amorphous SiO2 with 4.1 OH per nm², etch step (*O)2SiF2 + HF(g) + iPrOH(g) → (*O)SiF3 + *OH + CH3(CH(CH3)(OH))(g) (HF breaking the Si-O back bond, with iPrOH as the proton's relay; once the site has reacted with 1 HF), at the Si that starts bonded to F at 1.57, F at 1.58, O at 1.60 and O at 1.61 Å, whose 1.61 Å bond breaks, 1.45 nm² cell; transition-state theory on RPBE//r2SCAN+rVV10 (remark: r2SCAN+rVV10 missed its lab check on barriers; one patch of a glass that a learned potential made; one site of one small amorphous model; the surface is metastable, as it has a lower form); log10 of the forward rate constant (s⁻¹) at 25 °C, starting from the adsorbed reactant: -1.3; log10 of the forward rate constant (s⁻¹) at 250 °C, starting from the adsorbed reactant: 4.8; log10 of the forward rate constant (s⁻¹) at 600 °C, starting from the adsorbed reactant: 8.0